Relaxed structures from a DFT study of Al(C2H5)Cl adsorbed on Al/Ru-terminated RuAl(110)

They can include metastable forms and reference structures, such as a clean host or a free molecule. Learned potentials proposed many of the starting structures, and made any amorphous part.

A slab (Al33C2ClH5Ru32), relaxed in rev-vdW-DF2 with the first 32 atoms held:
73
Lattice="10.3674 0 0 -3.4558 9.7744 0 0 0 25" pbc="T T F"
Ru 0.864 1.222 6
Al 3.456 1.222 6
Ru 6.048 1.222 6
Al 8.639 1.222 6
Al 0 3.665 6
Ru 2.592 3.665 6
Al 5.184 3.665 6
Ru 7.776 3.665 6
Ru -0.864 6.109 6
Al 1.728 6.109 6
Ru 4.32 6.109 6
Al 6.912 6.109 6
Al -1.728 8.553 6
Ru 0.864 8.553 6
Al 3.456 8.553 6
Ru 6.048 8.553 6
Al 0 0 8.116
Ru 2.592 0 8.116
Al 5.184 0 8.116
Ru 7.776 0 8.116
Ru -0.864 2.444 8.116
Al 1.728 2.444 8.116
Ru 4.32 2.444 8.116
Al 6.912 2.444 8.116
Al -1.728 4.887 8.116
Ru 0.864 4.887 8.116
Al 3.456 4.887 8.116
Ru 6.048 4.887 8.116
Ru -2.592 7.331 8.116
Al 0 7.331 8.116
Ru 2.592 7.331 8.116
Al 5.184 7.331 8.116
Ru 0.877 1.218 10.214
Al 3.464 1.242 10.215
Ru 6.057 1.214 10.202
Al 8.656 1.231 10.227
Al 5.165 3.645 10.171
Al -0.007 3.652 10.219
Ru 2.58 3.679 10.215
Ru 7.762 3.661 10.203
Ru -0.856 6.118 10.203
Al 1.731 6.124 10.216
Ru 4.323 6.106 10.21
Al -1.742 8.533 10.234
Al 3.446 8.545 10.198
Ru 6.041 8.549 10.223
Ru 0.852 8.568 10.21
Al 6.931 6.129 10.267
Al -1.716 4.881 12.225
Ru 2.599 0.018 12.283
Al 5.166 0.042 12.336
Al 10.353 0.008 12.327
Al 1.753 2.449 12.35
Al 6.942 2.407 12.327
Ru 4.351 2.501 12.31
Ru 6.012 4.813 12.328
Ru 0.866 4.89 12.292
Al 0.031 7.335 12.332
Al 5.215 7.274 12.325
Ru 2.609 7.369 12.307
Ru 4.305 9.733 12.281
Ru -0.835 2.442 12.353
Al 3.429 4.924 12.363
Ru -2.527 7.348 12.46
Al 7.103 5.566 14.382
H 9.05 3.058 14.502
Cl 7.371 7.729 14.97
H 7.605 2.402 15.332
C 8.456 3.087 15.464
C 8.014 4.504 15.809
H -1.485 5.131 16.081
H 9.126 2.652 16.224
H 7.351 4.487 16.692

A slab (Al33C2ClH5Ru32), relaxed in rev-vdW-DF2 with the first 32 atoms held:
73
Lattice="10.3674 0 0 -3.4558 9.7744 0 0 0 25" pbc="T T F"
Ru 0.864 1.222 6
Al 3.456 1.222 6
Ru 6.048 1.222 6
Al 8.639 1.222 6
Al 0 3.665 6
Ru 2.592 3.665 6
Al 5.184 3.665 6
Ru 7.776 3.665 6
Ru -0.864 6.109 6
Al 1.728 6.109 6
Ru 4.32 6.109 6
Al 6.912 6.109 6
Al -1.728 8.553 6
Ru 0.864 8.553 6
Al 3.456 8.553 6
Ru 6.048 8.553 6
Al 0 0 8.116
Ru 2.592 0 8.116
Al 5.184 0 8.116
Ru 7.776 0 8.116
Ru -0.864 2.444 8.116
Al 1.728 2.444 8.116
Ru 4.32 2.444 8.116
Al 6.912 2.444 8.116
Al -1.728 4.887 8.116
Ru 0.864 4.887 8.116
Al 3.456 4.887 8.116
Ru 6.048 4.887 8.116
Ru -2.592 7.331 8.116
Al 0 7.331 8.116
Ru 2.592 7.331 8.116
Al 5.184 7.331 8.116
Ru 0.85 1.227 10.213
Al 3.439 1.214 10.23
Ru 6.037 1.23 10.203
Al 8.63 1.203 10.216
Al 0.014 3.687 10.236
Ru 2.597 3.67 10.224
Al 5.192 3.673 10.2
Ru 7.787 3.65 10.209
Ru -0.873 6.101 10.202
Ru 4.316 6.112 10.21
Al 6.907 6.094 10.217
Ru 6.06 8.54 10.213
Al -1.721 8.567 10.215
Ru 0.878 8.558 10.203
Al 3.475 8.575 10.169
Al 1.707 6.088 10.264
Al -0.006 7.333 12.222
Al 5.147 0.04 12.331
Al 1.744 2.434 12.329
Al 6.929 2.402 12.336
Ru 9.496 2.43 12.283
Ru 4.334 2.487 12.288
Ru 6.029 4.849 12.309
Al 3.422 4.941 12.325
Al 8.605 4.886 12.33
Ru -2.592 7.333 12.288
Ru 2.632 7.403 12.319
Ru 4.284 9.717 12.309
Al 6.881 9.773 12.345
Al 5.214 7.295 12.36
Ru -0.895 9.768 12.351
Ru 0.797 4.872 12.468
Al 1.569 6.645 14.382
H -0.244 9.227 14.514
Cl 1.172 4.515 14.995
H -1.214 8.025 15.414
C -0.329 8.674 15.494
C 0.941 7.887 15.819
H 1.775 8.577 16.033
H -0.543 9.455 16.241
H 0.78 7.279 16.726

A slab (Al33C2ClH5Ru32), relaxed in rev-vdW-DF2 with the first 32 atoms held:
73
Lattice="10.3674 0 0 -3.4558 9.7744 0 0 0 25" pbc="T T F"
Ru 0.864 1.222 6
Al 3.456 1.222 6
Ru 6.048 1.222 6
Al 8.639 1.222 6
Al 0 3.665 6
Ru 2.592 3.665 6
Al 5.184 3.665 6
Ru 7.776 3.665 6
Ru -0.864 6.109 6
Al 1.728 6.109 6
Ru 4.32 6.109 6
Al 6.912 6.109 6
Al -1.728 8.553 6
Ru 0.864 8.553 6
Al 3.456 8.553 6
Ru 6.048 8.553 6
Al 0 0 8.116
Ru 2.592 0 8.116
Al 5.184 0 8.116
Ru 7.776 0 8.116
Ru -0.864 2.444 8.116
Al 1.728 2.444 8.116
Ru 4.32 2.444 8.116
Al 6.912 2.444 8.116
Al -1.728 4.887 8.116
Ru 0.864 4.887 8.116
Al 3.456 4.887 8.116
Ru 6.048 4.887 8.116
Ru -2.592 7.331 8.116
Al 0 7.331 8.116
Ru 2.592 7.331 8.116
Al 5.184 7.331 8.116
Ru 0.853 1.225 10.211
Al 3.445 1.208 10.216
Ru 6.034 1.225 10.208
Al 8.63 1.222 10.218
Al 0.004 3.667 10.208
Ru 2.6 3.653 10.206
Al 5.199 3.68 10.233
Ru 7.772 3.667 10.216
Ru -0.862 6.115 10.213
Al 1.732 6.1 10.215
Ru 4.327 6.111 10.218
Ru 0.87 8.547 10.204
Al -1.717 8.57 10.172
Al 3.457 8.558 10.204
Ru 6.049 8.555 10.21
Al 6.902 6.087 10.262
Al 1.737 2.416 12.345
Ru 4.308 2.429 12.281
Al 6.926 2.414 12.327
Ru -0.856 2.458 12.3
Al -1.727 4.897 12.289
Ru 0.873 4.86 12.305
Al 3.437 4.897 12.316
Al 0.037 7.309 12.34
Ru 2.61 7.348 12.291
Al 5.221 7.326 12.313
Ru -2.559 7.39 12.317
Ru -0.904 9.725 12.305
Al 1.69 9.773 12.338
Ru 4.292 9.754 12.305
Al 10.327 0.024 12.357
Ru 6.035 4.819 12.463
Al 7.254 6.249 14.406
Cl 5.503 4.907 14.949
H -0.057 6.519 15.432
H -0.774 8.13 15.595
C -0.747 7.125 16.045
C -2.139 6.498 16.115
H 8.266 5.492 16.571
H 7.558 7.095 16.759
H -0.293 7.22 17.044

A slab (Al33C2ClH5Ru32), relaxed in rev-vdW-DF2 with the first 32 atoms held:
73
Lattice="10.3674 0 0 -3.4558 9.7744 0 0 0 25" pbc="T T F"
Ru 0.864 1.222 6
Al 3.456 1.222 6
Ru 6.048 1.222 6
Al 8.639 1.222 6
Al 0 3.665 6
Ru 2.592 3.665 6
Al 5.184 3.665 6
Ru 7.776 3.665 6
Ru -0.864 6.109 6
Al 1.728 6.109 6
Ru 4.32 6.109 6
Al 6.912 6.109 6
Al -1.728 8.553 6
Ru 0.864 8.553 6
Al 3.456 8.553 6
Ru 6.048 8.553 6
Al 0 0 8.116
Ru 2.592 0 8.116
Al 5.184 0 8.116
Ru 7.776 0 8.116
Ru -0.864 2.444 8.116
Al 1.728 2.444 8.116
Ru 4.32 2.444 8.116
Al 6.912 2.444 8.116
Al -1.728 4.887 8.116
Ru 0.864 4.887 8.116
Al 3.456 4.887 8.116
Ru 6.048 4.887 8.116
Ru -2.592 7.331 8.116
Al 0 7.331 8.116
Ru 2.592 7.331 8.116
Al 5.184 7.331 8.116
Ru 0.848 1.228 10.215
Al 3.44 1.207 10.215
Ru 6.029 1.228 10.21
Al 8.627 1.213 10.216
Al 0.011 3.676 10.219
Ru 2.6 3.654 10.214
Al 5.198 3.685 10.234
Ru 7.77 3.654 10.202
Ru -0.864 6.123 10.203
Al 1.725 6.09 10.227
Ru 4.321 6.117 10.223
Ru 0.875 8.546 10.202
Al -1.714 8.577 10.171
Al 3.46 8.564 10.198
Ru 6.052 8.55 10.21
Al 6.899 6.084 10.267
Al -1.717 4.877 12.222
Al 5.138 0.002 12.336
Al 1.731 2.417 12.349
Ru 4.305 2.43 12.283
Al 6.918 2.413 12.332
Ru 9.501 2.439 12.292
Al 3.444 4.898 12.327
Al 0.045 7.314 12.327
Al 5.25 7.32 12.325
Ru -2.532 7.389 12.329
Ru 2.627 7.359 12.281
Ru -0.907 9.725 12.31
Ru 4.29 9.744 12.307
Al 10.325 0.012 12.363
Ru 0.875 4.859 12.354
Ru 6.054 4.821 12.46
Al 7.498 6.104 14.382
H 0.137 5.078 14.477
Cl 5.546 5.137 14.972
H 0.295 6.65 15.323
C -0.077 5.622 15.446
C -1.56 5.578 15.798
H 8.498 4.552 16.065
H 0.555 5.121 16.196
H -1.753 6.204 16.686
